DFT results

Compound & Symmetry & System & Theory & Result & expt. \\
\hline
tetragonal AlCo3Mo2 & P4/mmm, #123 & - & PET-OMat-S (machine-learned potential) & bulk modulus 221 GPa & - \\
monoclinic Br2Cl4HfRb2 & C2/m, #12 & - & LDA & calculated band gap 3.53 eV & - \\
tetragonal O6Pb2ScTa & I4/m, #87 & - & LDA & mean electron effective mass 0.29 m_e & - \\
rhombohedral Ni2Pb4Pt & R-3m, #166 & - & SevenNet-l3i5 (machine-learned potential) & elastic constant C44 27.43 GPa; Poisson's ratio (Hill average) 0.378; longitudinal speed of sound in a polycrystal 2.917 km/s; transverse speed of sound in a polycrystal 1.294 km/s; elastic Debye temperature 154.6 K & - \\
cubic CdF6Nb & Fm-3m, #225 & - & PET-MAD-S 1.6 (machine-learned potential) & volume 18.6 Å³/atom & - \\
orthorhombic In2O12W3 & - & -1.5% biaxial strain in the (001) plane & DD-RSH-CAM & calculated band gap 8.65 eV & - \\
Rb2KAg3Sb2 & R-3m & - & HSE06 & calculated smallest direct gap 1.907 eV; hole mass (harmonic mean over directions) 0.727 m_e & - \\
CSnZr2 MAX phase & - & - & r2SCAN & density of states within about 0.2 eV of the Fermi level 0.384 states/eV per atom; shear modulus (Hill average) 89.38 GPa; Young's modulus (Hill average) 220.4 GPa; elastic constant C11 248.4 GPa; elastic constant C12 69.61 GPa; elastic constant C13 86.79 GPa & Young's modulus = 178 GPa (211 MAX phase) \\